Computed values

ordered W0.5Mo0.5Pt (space group Cmmm) by PET-OMAD-S (machine-learned potential) → minimum optical phonon frequency ω_min at the Γ point (imaginary modes negative) 60.01 cm^-1
Y2Ga2AlN5 (space group R-3m), on the lattice of Y2Sc2AlN5 by HSE06 → minimum optical phonon frequency ω_min at the Γ point (imaginary modes negative) -234.2 cm^-1